First-principles data

* Zn5HgMg2S8 [P3m1], neutral vacancy on the S sublattice (site 2 of 8), 64-atom cell: r²SCAN average nearest-neighbor outward relaxation at the defect site -0.215 angstrom, maximum host-atom displacement 1.479 angstrom
* ordered W0.5Mo4.5Ge3 [C2], neutral W antisite on the Ge site (next to 9 Mo and 1 W), 32-atom cell: r²SCAN average nearest-neighbor outward relaxation at the defect site 0.020 angstrom, maximum host-atom displacement 0.113 angstrom
* CuAg6 [I4/mmm], neutral Cu antisite on the Ag site (site 2 of 3), 35-atom cell: r²SCAN average nearest-neighbor outward relaxation at the defect site -0.047 angstrom, maximum host-atom displacement 0.051 angstrom
* CrAsSe [Pca21], neutral vacancy on the Se sublattice, 24-atom cell: GGA-PBEsol average nearest-neighbor outward relaxation at the defect site 0.022 angstrom, maximum host-atom displacement 0.071 angstrom
* HfTiGe [P4/nmm], neutral Hf vacancy, 24-atom cell: r²SCAN average nearest-neighbor outward relaxation at the defect site -0.036 angstrom, maximum host-atom displacement 0.046 angstrom
* SbS [P-3m1], neutral Sb antisite on the S site (site 3 of 3), 36-atom cell: r2SCAN+D3(BJ) average nearest-neighbor outward relaxation at the defect site 0.064 angstrom, maximum host-atom displacement 0.237 angstrom
* MgRbBO3 [P213], neutral vacancy on the O sublattice, 24-atom cell: r²SCAN average nearest-neighbor outward relaxation at the defect site -0.122 angstrom, maximum host-atom displacement 0.127 angstrom
* In5GaAlP7 [R3m], neutral Al-on-P antisite (site 3 of 7), 42-atom cell: r²SCAN average nearest-neighbor outward relaxation at the defect site 0.100 angstrom, maximum host-atom displacement 0.249 angstrom
* Cd5ZnS2Se4 [Cm], neutral Se-on-S antisite (site 2 of 2), 36-atom cell: r²SCAN average nearest-neighbor outward relaxation at the defect site 0.085 angstrom, maximum host-atom displacement 0.091 angstrom
* AlCoHf [P31m], neutral vacancy on the Co sublattice (6-fold site), 27-atom cell: r²SCAN average nearest-neighbor outward relaxation at the defect site -0.176 angstrom, maximum host-atom displacement 0.250 angstrom
* Ga3BN2P2 [P3m1], neutral vacancy on the N sublattice (next to 4 Ga), 32-atom cell: r²SCAN average nearest-neighbor outward relaxation at the defect site -0.148 angstrom, maximum host-atom displacement 0.676 angstrom
* Sn2AuPd9 [P4/mmm], neutral vacancy on the Pd sublattice (site 4 of 4), 24-atom cell: r²SCAN average nearest-neighbor outward relaxation at the defect site -0.040 angstrom, maximum host-atom displacement 0.142 angstrom
* TaZr2C2 [C2/c], neutral vacancy on the C sublattice, 30-atom cell: r²SCAN average nearest-neighbor outward relaxation at the defect site 0.063 angstrom, maximum host-atom displacement 0.117 angstrom
* AlTi5Sb2 [C2/c], neutral vacancy on the Al sublattice, 32-atom cell: r²SCAN average nearest-neighbor outward relaxation at the defect site -0.024 angstrom, maximum host-atom displacement 0.044 angstrom
* Co2TaTi [P4/mmm], neutral vacancy on the Co sublattice, 32-atom cell: r²SCAN average nearest-neighbor outward relaxation at the defect site -0.014 angstrom, maximum host-atom displacement 0.135 angstrom
* TiSc5As6 [C2/m], neutral vacancy on the Sc sublattice (site 2 of 3), 36-atom cell: r²SCAN average nearest-neighbor outward relaxation at the defect site 0.002 angstrom, maximum host-atom displacement 0.065 angstrom
* Pd7Ge [Fm-3m], neutral Pd vacancy (next to 12 Pd), 32-atom cell: r²SCAN average nearest-neighbor outward relaxation at the defect site -0.041 angstrom, maximum host-atom displacement 0.041 angstrom
* TaRh2Ni [P4/mmm], neutral Rh-on-Ta antisite, 32-atom cell: r²SCAN average nearest-neighbor outward relaxation at the defect site -0.007 angstrom, maximum host-atom displacement 0.035 angstrom
* Pd2Sn [P-62m], neutral Sn vacancy (9-fold site), 27-atom cell: r²SCAN average nearest-neighbor outward relaxation at the defect site -0.101 angstrom, maximum host-atom displacement 0.177 angstrom
* ordered In0.4Ga0.6P [I-4m2], neutral vacancy on the P sublattice (next to 4 Ga), 30-atom cell: r²SCAN average nearest-neighbor outward relaxation at the defect site -0.122 angstrom, maximum host-atom displacement 0.165 angstrom
* SnRhHf [P-62c], neutral vacancy on the Rh sublattice (9-fold site), 36-atom cell: r²SCAN average nearest-neighbor outward relaxation at the defect site -0.038 angstrom, maximum host-atom displacement 0.123 angstrom
* Au5Hf [C2/m], neutral vacancy on the Au sublattice (site 3 of 3), 36-atom cell: r²SCAN average nearest-neighbor outward relaxation at the defect site -0.081 angstrom, maximum host-atom displacement 0.325 angstrom
* In3As2Sb [P-3m1], neutral Sb antisite on the As site, 24-atom cell: GGA-PBEsol average nearest-neighbor outward relaxation at the defect site 0.112 angstrom, maximum host-atom displacement 0.135 angstrom
* PtNi3O6 [R3], neutral Pt-on-Ni antisite (site 2 of 3), 40-atom cell: r²SCAN average nearest-neighbor outward relaxation at the defect site 0.011 angstrom, maximum host-atom displacement 0.215 angstrom
* BaCaRh2Ge2 [P4mm], neutral Rh vacancy, 24-atom cell: r²SCAN average nearest-neighbor outward relaxation at the defect site -0.215 angstrom, maximum host-atom displacement 0.272 angstrom
* In2Ga2SSe3 [P1], neutral Ga vacancy (site 3 of 4), 32-atom cell: r2SCAN+D3(BJ) average nearest-neighbor outward relaxation at the defect site -0.259 angstrom, maximum host-atom displacement 1.423 angstrom
* Al3Mn4Ti2 [P-3m1], neutral Ti antisite on the Al site (next to 8 Mn and 6 Ti), 36-atom cell: GGA-PBEsol average nearest-neighbor outward relaxation at the defect site -0.006 angstrom, maximum host-atom displacement 0.056 angstrom
* Ga2Zn2YSr [P-3m1], neutral Ga antisite on the Y site, 24-atom cell: r²SCAN average nearest-neighbor outward relaxation at the defect site -0.044 angstrom, maximum host-atom displacement 0.064 angstrom
* Ti8N4O [P-4m2], neutral vacancy on the Ti sublattice (next to 3 N and 1 O), 26-atom cell: r²SCAN average nearest-neighbor outward relaxation at the defect site 0.029 angstrom, maximum host-atom displacement 0.086 angstrom
* Ir2Ti2Ca [I4/mmm], neutral Ca antisite on the Ti site, 25-atom cell: r²SCAN average nearest-neighbor outward relaxation at the defect site 0.200 angstrom, maximum host-atom displacement 0.210 angstrom
* GaCo2Fe [P4/mmm], neutral Ga antisite on the Co site, 32-atom cell: GGA-PBEsol average nearest-neighbor outward relaxation at the defect site 0.059 angstrom, maximum host-atom displacement 0.102 angstrom
* Mo3VTe8 [P-6m2], neutral V-on-Te antisite (site 1 of 4), 36-atom cell: r2SCAN+rVV10 average nearest-neighbor outward relaxation at the defect site 0.234 angstrom, maximum host-atom displacement 0.327 angstrom